DFT results

Formula  Symmetry  Method  zz component of the O electric-field-gradient tensor in its principal axis system [×10²¹ V/m²]  Electric field gradient asymmetry η at the oxygen nucleus  abs(CQ) for O [MHz]  Highest O NQR frequency [MHz]  zz component of the Br electric-field-gradient tensor in its principal axis system [×10²¹ V/m²]  Electric field gradient asymmetry η at the bromine nucleus
NdOBr  P4/nmm  r2SCAN meta-GGA  0.61  0.00  0.376  0.113  -6.19  0.00